Q: What does HSE06 on r²SCAN geometries give for a Zn atom (bonded to 4 O; 2.35 Å from the defect) at interstitial H (charge -1; as H on metal; nearest metals Zn at 1.7 Å, Zn at 1.8 Å, Zn at 2.3 Å, Zn at 2.4 Å and Zn at 2.7 Å) in gallium zinc oxide (amorphous, 1 Ga per 1 Zn) (remark: such values missed their lab check; a learned potential made the glass; usually not the lowest form at this charge; includes a lasting rearrangement of the glass)?
A: The ⁶⁷Zn NMR quadrupolar coupling parameter C_Q is 26.0 MHz.

Q: What does LAK on r²SCAN geometries give for a Zn atom (with a share of the trapped electrons; neighbours O at 1.92, 2.03 and 2.11 Å; nearest metal In at 2.49 Å; 4.28 Å from the defect) at interstitial H (charge -1; as a hydroxyl; nearest metals In at 2.3 Å, In at 2.5 Å, Zn at 2.5 Å, Zn at 2.6 Å and Zn at 2.7 Å) in amorphous oxide with a metal composition of In:Ga:Zn = 2:1:3 (remark: such values missed their lab check; a learned potential made the glass; metals trap two of the electrons, and in HSE06 such forms are almost never as stable as charge +1)?
A: The ⁶⁷Zn NMR quadrupolar coupling parameter C_Q is -26.5 MHz and the ηQ is 0.44.

Q: What does LAK on r²SCAN geometries give for a Zn atom (bonded to 3 O and 1 H; to 4 O without the defect; 2.12 Å from the defect) at an O vacancy holding one H (charge +1; as H on metal; the missing O was bonded to 1 Ga and 3 Zn; nearest metals Ga at 1.7 Å, Zn at 2.2 Å, Zn at 2.3 Å, Zn at 2.6 Å and Zn at 3.4 Å) in gallium zinc oxide (amorphous, 1 Ga per 2 Zn) (remark: such values missed their lab check; a learned potential made the glass)?
A: The ⁶⁷Zn NMR quadrupolar coupling parameter C_Q is 43.5 MHz.

Task: estimate the LAK on r²SCAN geometries result for a Zn atom (neighbours O at 1.89, 1.91 and 1.94 Å; nearest metal Zn at 2.71 Å; 1.85 Å from the defect) at an O vacancy (charge +2; the missing O was bonded to 4 Zn; nearest metals Zn at 1.9 Å, Zn at 1.9 Å, Zn at 2.1 Å, Zn at 2.3 Å and Zn at 3.4 Å) in indium zinc oxide (amorphous, 1 In per 5 Zn) (remark: such values missed their lab check; a learned potential made the glass; includes a lasting rearrangement of the glass).
Answer: ⁶⁷Zn NMR quadrupolar coupling parameter C_Q 50.7 MHz and ηQ 0.33

Task: estimate the r²SCAN with semicore states result for a Zn atom (bonded to 4 O at 1.90 to 2.06 Å) in amorphous In-Zn oxide (In:Zn = 1:2) (defect-free, quenched sample 6) (remark: such values missed their lab check; a learned potential made the glass).
Answer: ⁶⁷Zn NMR quadrupolar coupling parameter C_Q 28.6 MHz

Task: estimate the HSE06 on r²SCAN geometries result for a Zn atom (bonded to 5 O; 2.73 Å from the defect) at an O vacancy with one H 2.2 Å away (charge -1; as H on metal; the missing O was bonded to 1 In and 3 Zn; the metals nearest to the vacant site are Zn at 1.6 Å, In at 1.9 Å, Zn at 2.1 Å, Zn at 2.2 Å and Zn at 3.2 Å) in amorphous In-Zn oxide (In:Zn = 1:3) (remark: such values missed their lab check; a learned potential made the glass; the structure isn't a minimum in HSE06; it may ionize in a larger cell; metals trap two of the electrons, and in HSE06 such forms are almost never as stable as charge +1).
Answer: ⁶⁷Zn NMR quadrupolar coupling parameter C_Q 12.2 MHz

Task: estimate the LAK on r²SCAN geometries result for a Zn atom (bonded to 4 O; 3.39 Å from the defect) at an O vacancy (charge +2; the missing O was bonded to 1 In and 2 Zn; nearest metals Zn at 2.0 Å, In at 2.1 Å, Zn at 2.4 Å, Zn at 3.4 Å and Zn at 3.4 Å) in indium zinc oxide (amorphous, 1 In per 1 Zn) (remark: such values missed their lab check; a learned potential made the glass; includes a lasting rearrangement of the glass).
Answer: ⁶⁷Zn NMR quadrupolar coupling parameter C_Q 33.2 MHz

Q: What does HSE06 on r²SCAN geometries give for a Zn atom (with a share of the trapped electrons; neighbours O at 1.94, 2.05 and 2.06 Å; nearest metal Zn at 2.52 Å; 2.62 Å from the defect) at interstitial H (charge -1; as a hydroxyl; nearest metals Ga at 2.2 Å, Ga at 2.5 Å, Zn at 2.6 Å, Zn at 2.6 Å and Zn at 2.9 Å) in amorphous Ga-Zn oxide (Ga:Zn = 1:5) (remark: such values missed their lab check; a learned potential made the glass; it may ionize in a larger cell; metals trap two of the electrons, and in HSE06 such forms are almost never as stable as charge +1)?
A: The ⁶⁷Zn NMR quadrupolar coupling parameter C_Q is -14.1 MHz and the ηQ is 0.52.

Q: What does r2SCAN give for a Zn atom (bonded to 4 O; 3.27 Å from the defect) at an O vacancy (charge 0; the missing O was bonded to 3 Ga; nearest metals Ga at 1.4 Å, Ga at 2.2 Å, Ga at 2.8 Å, Zn at 3.3 Å and Ga at 3.3 Å) in amorphous Ga-Zn oxide (Ga:Zn = 2:1) (remark: such values missed their lab check; a learned potential made the glass)?
A: The ⁶⁷Zn NMR quadrupolar coupling parameter C_Q is 25.9 MHz and the ηQ is 0.19.

Q: What does LAK on r²SCAN geometries give for a Zn atom (bonded to 4 O; 2.34 Å from the defect) at interstitial H (charge -1; as H on metal; nearest metals Ga at 1.7 Å, Zn at 1.8 Å, Zn at 2.3 Å, Ga at 2.4 Å and Ga at 3.5 Å) in amorphous oxide with a metal composition of In:Ga:Zn = 1:1:2 (remark: such values missed their lab check; a learned potential made the glass; usually not the lowest form at this charge)?
A: The ⁶⁷Zn NMR quadrupolar coupling parameter C_Q is -17.5 MHz.

Task: estimate the HSE06 on r²SCAN geometries result for a Zn atom (bonded to 4 O; 3.57 Å from the defect) at an O vacancy with one H 2.5 Å away (charge -1; as H on metal; the missing O was bonded to 1 Ga and 2 Zn; the metals nearest to the vacant site are Zn at 1.3 Å, Ga at 1.7 Å, Ga at 2.8 Å, Zn at 2.9 Å and Zn at 3.4 Å) in amorphous In-Ga-Zn oxide (In:Ga:Zn = 1:3:6) (remark: such values missed their lab check; a learned potential made the glass; metals trap two of the electrons, and in HSE06 such forms are almost never as stable as charge +1).
Answer: ⁶⁷Zn NMR quadrupolar coupling parameter C_Q -14.0 MHz

Task: estimate the LAK on r²SCAN geometries result for a Zn atom (bonded to 4 O at 1.90 to 1.99 Å) in amorphous In-Ga-Zn oxide (In:Ga:Zn = 5:1:6) (defect-free, quenched sample 6) (remark: such values missed their lab check; a learned potential made the glass).
Answer: ⁶⁷Zn NMR quadrupolar coupling parameter C_Q 22.3 MHz

Q: What does r2SCAN give for a Zn atom (neighbours O at 1.90, 2.00 and 2.04 Å; H at 1.66 Å; nearest metal Ga at 2.80 Å; 1.66 Å from the defect) at an O vacancy with one H 3.5 Å away (charge -1; as H on metal; the missing O was bonded to 1 In and 3 Zn; the metals nearest to the vacant site are In at 1.6 Å, In at 1.8 Å, Zn at 2.0 Å, Zn at 3.6 Å and In at 3.9 Å) in non-crystalline InGaZnO4 formed by cooling at 270 kelvin per picosecond (remark: such values missed their lab check; a learned potential made the glass; metals trap two of the electrons, and in HSE06 such forms are almost never as stable as charge +1; includes a lasting rearrangement of the glass)?
A: The ⁶⁷Zn NMR quadrupolar coupling parameter C_Q is -21.2 MHz and the ηQ is 0.40.

Task: estimate the HSE06 on r²SCAN geometries result for a Zn atom (bonded to 4 O; 3.43 Å from the defect) at interstitial H (charge -1; as H on metal; nearest metals Zn at 1.7 Å, In at 1.9 Å, Zn at 2.8 Å, Zn at 3.0 Å and Zn at 3.4 Å) in indium zinc oxide (amorphous, 2 In per 1 Zn) (remark: such values missed their lab check; a learned potential made the glass; usually not the lowest form at this charge; includes a lasting rearrangement of the glass).
Answer: ⁶⁷Zn NMR quadrupolar coupling parameter C_Q 14.1 MHz